Compound, System, Functional, Remark, Formation energy from the neutral site as built (charge 0) [eV]
regular Ga atom (as a self-trapping site) near the interface of amorphous Al2O3 on amorphous InGa3Zn2O8, "1.1 Å into the amorphous InGa3Zn2O8 from interface 1, at a site bonded to 4 O, Fermi level at the VBM of amorphous InGa3Zn2O8", DFT-HSE06, one site in one model; not checked against measurements, 0.00
regular Hf atom (as a self-trapping site) near the interface of HfO2/SiO2 on Si(001), "0.7 Å into the amorphous SiO2 from interface 2, the first interface of SiO2 with HfO2, at a site bonded to 5 O, Fermi level at the VBM of Si", HISS, one site in one model; not checked against measurements, 0.00